[HSE06] CsRb2MgBr5 [Immm], neutral Br vacancy (next to 2 Mg), 36-atom cell, from the pure elements: defect formation energy = 3.95 eV
[SevenNet-l3i5 (machine-learned potential)] Li4Pt3Si [R32], Sn substituting for Si, 1 in 4: energy of substitution = 1.30 eV